DFT results

transition-state theory on r2SCAN+rVV10 run on bare W(110) slab, reaction Hf(NMe2)4 → C8H23HfN4* + H* (by C-H scission; Hf(NMe2)4 = tetrakis(dimethylamido)hafnium) at a full inhibitor layer of butanoic acid (bound by nPrCOOH → C4H7O* + O* + ½ H2; 4.0 per nm²), lateral cell area 1.48 nm², under 10 Pa of gas (remark: not checked against measurements; a product has no bond to the surface, and might desorb; an unconfirmed saddle; with estimated vibrations) finished: log10(k_−1/s⁻¹) for the reverse step at 250 °C = 11.2
DFT (r2SCAN) run on a-InGaZnO₄, In atom (with a share of the trapped electrons; neighbours O at 2.15, 2.29, 2.32 and 2.40 Å; nearest metal Zn at 2.73 Å; 2.06 Å from the defect) at an O vacancy (charge 0; the missing O was bonded to 2 In, 1 Ga and 1 Zn; nearest metals In at 2.1 Å, Zn at 2.2 Å, In at 2.3 Å, Ga at 2.4 Å and Zn at 3.3 Å) (remark: such values missed their lab check, which had only other elements; a learned potential made the glass) finished: ¹¹⁵In NQCC (C_Q) = -277 MHz, asymmetry parameter of the nuclear quadrupole interaction = 0.29
hybrid DFT (HSE06) run on zinc-blende GaP [F4̄3m], substitutional vanadium impurity at the Ga site (remark: this method missed its lab check) finished: maximum stable charge state, q_max = 0.00 e, lower end of the stable charge-state range = -1 e
RPBE run on solute Ti at the Mo(110)/bcc-Ta(110) CSL heterointerface, one impurity atom per 0.63 nm², near-coincidence match of 9:8 surface cells, in-plane rotation 19.5°, misfit accommodated by straining the tantalum 1.1% and 1.1% (remark: the same calculation in r2SCAN missed its lab check; an idealized interface, with no sites tried inside the Ta; an atom of the conductor has entered the other material) finished: Rice-Wang change in work of separation per solute atom, solute on the Ta fracture surface (negative if embrittling) = 1.22 eV
DFT (PBEsol) run on Rh [Fm3̄m], close-packed ledge of type A, with a fourfold microfacet, on (111)-oriented surfaces, obtained from the unreconstructed stepped (112) surface with single-layer steps and 6.2 Å terraces (remark: the same calculation in r2SCAN+rVV10 missed its lab check) finished: step energy per repeat unit along the edge = 574 meV, step energy per unit length = 215.1 meV/Å
HSE06 ΔSCF on r2SCAN geometries run on amorphous In-Ga-Zn oxide (In:Ga:Zn = 2:2:1), In atom (neighbours O at 2.10, 2.11, 2.15, 2.16, 2.29 and 2.41 Å; nearest metal In at 3.15 Å), defect-free, quenched sample 8 (remark: not checked against measurements; a learned potential made the glass) finished: In 3d core-level shift (CLS) from the mean In binding energy in the pristine film = -0.23 eV
optB88-vdW//rev-vdW-DF2 run on elementary step CNH* → CN* + H* on β-Mo₂N(001) (Mo/N termination) (remark: not checked against measurements; the program warned about an electronic state) finished: reaction energy at infinite separation of the adsorbed species = -0.24 eV
RPBE//rev-vdW-DF2 run on elementary step Ta(NH₃)Cl₄* → Ta(NH₂)Cl₄* + H* on the N-terminated (101̄1) surface of ε-phase TaN finished: E_a from the adsorbed reactant = 1.26 eV